DFT results

With r²SCAN, we obtain for hexagonal Y3CuSnSe7 (P63) a hole effective mass in the ab plane of 0.79 m_0 and a m_h* (∥ c) of 2.9 m_0.

Calculations on Ta6RuRh5 (Immm) with r²SCAN yield a colour parameter L* of 79, a CIELAB a* of -4, a CIELAB b* of -2 and a C*_ab of 4.

Calculations on kullerudite (NiSe2) with r²SCAN yield an elastic constant C44 of 41.8 GPa, an elastic constant C55 of 39.6 GPa and an elastic constant C66 of 60.8 GPa.

With r²SCAN, we obtain for tetragonal Fe3Co (P4/nmm) a mean atomic volume of 11.6 A^3/atom.

Calculations on tetragonal ordered SrPd2In0.5Ga1.5 (P-4m2) with r²SCAN yield an electric field gradient V_zz at Sr of 1.40 ×10²¹ V/m², a (V_xx − V_yy)/V_zz at the Sr site of 0.16, a magnitude of e²qQ/h at the Sr site of 10.3 MHz, a highest Sr NQR frequency of 1.71 MHz, an electric field gradient V_zz at In of -2.69 ×10²¹ V/m² and a (V_xx − V_yy)/V_zz at the In site of 0.00.

Calculations on tetragonal Nb2Pd9Te (P4/mmm) with r²SCAN yield an average imaginary part of the interband relative permittivity (800–2500 nm) of 41.

With r²SCAN, we obtain for trigonal CaTaAsO6 (P-31c) a rigidity modulus of 58.5 GPa, an elastic modulus of 151 GPa, a lateral contraction ratio ν of 0.29, a density ρ of 5.81 g/cm^3, a B of 105 GPa and a universal anisotropy of 1.1.

With r2SCAN+rVV10, we obtain for C9H3N3 (C2/c) an energy separation ΔE to the next valence band of 0.00 eV.

Calculations on tetragonal YTaSn (P4/nmm) with r²SCAN yield an electric field gradient V_zz at Sn of -1.06 ×10²¹ V/m² and a (V_xx − V_yy)/V_zz at the Sn site of 0.00.

Calculations on 119Sn Mössbauer spectroscopy of triclinic AgSnF6 (P-1) with r²SCAN yield a Sn Mössbauer isomer shift with respect to CaSnO3 or SnO2 of -0.24 mm/s, a tin quadrupole splitting Δ of 0.92 mm/s, an electric field gradient V_zz at Sn of -11.1 ×10²¹ V/m² and a (V_xx − V_yy)/V_zz at the Sn site of 0.09.

With r²SCAN, we obtain for orthorhombic HfZr2NiRh2Al3 (Amm2) a mean atomic volume of 16.6 A^3/atom.

Calculations on trigonal KCaHoBr6 (P-31c) with r2SCAN+rVV10 yield a distance between the nearest holmium and bromine atoms of 2.78 Å, a distance between the nearest calcium and bromine atoms of 2.88 Å and a distance between the nearest potassium and bromine atoms of 3.23 Å.